Calculated properties

Crystal & System & Method & Remark & Reaction enthalpy at 298 K [kJ/mol] \\
\hline
the gas-phase reaction Cr(Me-amd)3 + H2O → Cr(OH)(Me-amd)2 + HMe-amd & Me-amd: N,N'-dimethylacetamidinato & r²SCAN-D4//PBE0-D3(BJ) & not checked against measurements & 67.9 \\